DFT results

| compound | space group | theory | magnetic moment [μ_B/atom] |
|---|---|---|---|
| Th2Ni2I | P-6m2 | r2SCAN+rVV10 | 0.0 |
| CsSi2(NH)(NH2)N2 | P21 | r2SCAN+rVV10 | 0.0 |